We ran PBE0-D3(BJ)/SMD//B3LYP-D4 on the aqueous cleavage of the Si-H bond of Si(SiH3)3-H (a cluster model of silicon) by HF2⁻ with NH4⁺ (with 3 extra water molecules treated explicitly, 1 mol L⁻¹ preassembled etchant, via an associative pathway) (remark: this method missed its lab check) and found that its Gibbs energy of the reactant complex relative to the separated reactants (25 °C) is 28.2 kJ/mol, its Gibbs energy of the first transition state relative to the separated reactants (Si-F forms, 25 °C) is 86.6 kJ/mol, its Gibbs energy of the intermediate relative to the separated reactants (adduct, 25 °C) is 72.9 kJ/mol, its Gibbs energy of the second transition state relative to the separated reactants (Si-H breaks and H transfer, 25 °C) is 87.2 kJ/mol and its Gibbs energy of the product complex relative to the separated reactants (25 °C) is -10.5 kJ/mol.
When water attack on a SiF3-CH2CH2SiH3 cluster representing SiC or SiCO with Si–C bond rupture in aqueous medium (3 additional explicit water molecules, pure water, associative mechanism) is calculated with ωB97M-V/SMD//B3LYP-D4 (remark: this method missed its lab check), the Gibbs energy of the reactant complex relative to the separated reactants (25 °C) is 22.4 kJ/mol, the Gibbs energy of the first transition state relative to the separated reactants (Si-O forms and 2 H transfers, 25 °C) is 60.1 kJ/mol, the Gibbs energy of the intermediate relative to the separated reactants (adduct, 25 °C) is 33.0 kJ/mol, the Gibbs energy of the second transition state relative to the separated reactants (Si-C breaks and 3 H transfers, 25 °C) is 148.3 kJ/mol and the Gibbs energy of the product complex relative to the separated reactants (25 °C) is -60.7 kJ/mol.
When SiF3–CH3 + H3O⁺(aq) (Si–C acid hydrolysis, low-k OSG cluster model) (explicit solvation by 4 further H2O, 1 mol dm⁻³ etchant, by an associative mechanism) is calculated with ωB97M-V/C-PCM//B3LYP-D4 (remark: this method missed its lab check; probably too high, as the hydronium must stay beside the bond), the Gibbs energy of the reactant complex relative to the separated reactants (25 °C) is 36.9 kJ/mol, the Gibbs energy of the first transition state relative to the separated reactants (Si-O forms and H transfer, 25 °C) is 96.8 kJ/mol, the Gibbs energy of the intermediate relative to the separated reactants (adduct, 25 °C) is 95.7 kJ/mol, the Gibbs energy of the second transition state relative to the separated reactants (Si-O forms, Si-C breaks and H transfer, 25 °C) is 183.5 kJ/mol and the Gibbs energy of the product complex relative to the separated reactants (25 °C) is -31.4 kJ/mol.
When the aqueous cleavage of the Ge-F bond of [GeF4-F]⁻ by water (helped by HF) (3 further explicit waters, etchant at 1 mol/L, associative path) is calculated with ωB97M-V/SMD//B3LYP-D4 (remark: this method missed its lab check), the Gibbs energy of the reactant complex relative to the separated reactants (25 °C) is 25.3 kJ/mol, the Gibbs energy of the first transition state relative to the separated reactants (Ge-O forms, 25 °C) is 33.1 kJ/mol, the Gibbs energy of the intermediate relative to the separated reactants (adduct, 25 °C) is -19.6 kJ/mol, the Gibbs energy of the second transition state relative to the separated reactants (Ge-F breaks and 4 H transfers, 25 °C) is 44.8 kJ/mol and the Gibbs energy of the product complex relative to the separated reactants (25 °C) is 31.3 kJ/mol.
We ran PBE0-D3(BJ)/SMD//B3LYP-D4 on F⁻-induced rupture of the Si–Si bond in the model SiGe cluster SiH2(OH)-Si(GeH3)3 in water (explicit solvation by 3 further H2O, 1 mol dm⁻³ etchant, by an associative mechanism) (remark: this method missed its lab check) and found that its Gibbs energy of the reactant complex relative to the separated reactants (25 °C) is 23.5 kJ/mol, its Gibbs energy of the first transition state relative to the separated reactants (Si-F forms, 25 °C) is 46.0 kJ/mol, its Gibbs energy of the first intermediate relative to the separated reactants (adduct, 25 °C) is 36.9 kJ/mol, its Gibbs energy of the second intermediate relative to the separated reactants (with the bond broken and a new group on the center, 25 °C) is 24.3 kJ/mol, its Gibbs energy of the third transition state relative to the separated reactants (H transfer, 25 °C) is 32.6 kJ/mol and its Gibbs energy of the product complex relative to the separated reactants (25 °C) is -30.1 kJ/mol.
When the wet-etch step in which H3PO4 in water breaks the Ge-O bond of the GeO2 cluster model GeCl(OH)2-OGeH3 (explicit solvation by 3 further H2O, 1 mol dm⁻³ etchant, by an associative mechanism) is calculated with r²SCAN-D4/SMD//B3LYP-D4 (remark: this method missed its lab check), the Gibbs energy of the reactant complex relative to the separated reactants (25 °C) is 5.0 kJ/mol, the Gibbs energy of the first transition state relative to the separated reactants (Ge-O forms, 25 °C) is 18.0 kJ/mol, the Gibbs energy of the first intermediate relative to the separated reactants (adduct, 25 °C) is -0.9 kJ/mol, the Gibbs energy of the second transition state relative to the separated reactants (H transfer, 25 °C) is 10.4 kJ/mol, the Gibbs energy of the second intermediate relative to the separated reactants (adduct, 25 °C) is 13.5 kJ/mol and the Gibbs energy of the product complex relative to the separated reactants (25 °C) is 28.8 kJ/mol.
When the aqueous cleavage of the Si-O bond of Si(OSi(OH)3)(OH)2-OSi(OH)3 (a cluster model of SiO2) by HF (explicit solvation by 3 further H2O, 1 mol dm⁻³ etchant, by an associative mechanism) is calculated with LC-ωPBE-D3(BJ)/SMD//B3LYP-D4 (remark: this method missed its lab check), the Gibbs energy of the reactant complex relative to the separated reactants (25 °C) is 7.3 kJ/mol, the Gibbs energy of the first transition state relative to the separated reactants (Si-F forms, 25 °C) is 53.9 kJ/mol, the Gibbs energy of the first intermediate relative to the separated reactants (adduct, 25 °C) is 36.9 kJ/mol, the Gibbs energy of the second transition state relative to the separated reactants (H transfer, 25 °C) is 37.1 kJ/mol, the Gibbs energy of the second intermediate relative to the separated reactants (adduct, 25 °C) is 36.3 kJ/mol and the Gibbs energy of the third transition state relative to the separated reactants (Si-O breaks, 25 °C) is 39.9 kJ/mol.
We ran DLPNO-CCSD(T)/CBS//B3LYP-D4 plus ωB97M-V/SMD solvation on the acidic hydrolysis of Ge(OH)3-OSiH3 (model cluster for the oxide of SiGe) at its Ge–O bond using H3O⁺ in aqueous medium (explicit solvation by 3 further H2O, 1 mol dm⁻³ etchant, by an associative mechanism) (remark: this method missed its lab check; probably too high, as the hydronium must stay beside the bond) and found that its Gibbs energy of the reactant complex relative to the separated reactants (25 °C) is 32.2 kJ/mol, its Gibbs energy of the first transition state relative to the separated reactants (Ge-O forms, 25 °C) is 56.2 kJ/mol, its Gibbs energy of the first intermediate relative to the separated reactants (adduct, 25 °C) is 59.6 kJ/mol, its Gibbs energy of the second intermediate relative to the separated reactants (adduct, 25 °C) is 68.8 kJ/mol, its Gibbs energy of the third transition state relative to the separated reactants (Ge-O breaks and H transfer, 25 °C) is 68.7 kJ/mol and its Gibbs energy of the product complex relative to the separated reactants (25 °C) is 50.2 kJ/mol.